Task: estimate the DFT-LDA result for ZrSnI6 (#148) (remark: doubtful: it includes the strain energy of another functional's geometry).
Answer: formation energy -1.10 eV per atom

Q: What does r²SCAN give for TiZr2Zn3N6 (#157)?
A: The formation energy is -1.08 eV per atom.

Q: What does MS-B86bl give for Co7Ge (#225)?
A: The formation energy is -0.09 eV per atom.

Q: What does BEEF-vdW give for Sc2YLa3Se3S3 (#8)?
A: The formation energy is -1.93 eV per atom.

Q: What does rev-vdW-DF2 give for CaBa (#59) (remark: doubtful: it includes the strain energy of another functional's geometry)?
A: The formation energy is 0.03 eV per atom.

Q: What does r²SCAN give for Ga3LuY3B (#8)?
A: The formation energy is -0.55 eV per atom.

Q: What does DFT-LDA give for Ga2AlAs2Sb (#156)?
A: The formation energy is -0.25 eV per atom.

Task: estimate the r²SCAN result for InGa6P7 (R3m).
Answer: formation energy -0.49 eV per atom

Measurements on SiO2 (phase not stated) find a formation enthalpy of -910.9 kJ/mol (298 K).
Q: What does SevenNet-0+D3(BJ) (machine-learned potential) give for SiO2 (#87)?
A: The formation energy is -2.68 eV per atom.

Task: estimate the optB86b-vdW result for HgCa2I4 (#166).
Answer: formation energy -1.69 eV per atom

Q: What does r2SCAN+D3(BJ) give for Au2K2SeS3 (#38) (remark: doubtful: it includes the strain energy of another functional's geometry)?
A: The formation energy is -0.72 eV per atom.

Q: What does r²SCAN give for IrCsO2 (#166)?
A: The formation energy is -0.94 eV per atom.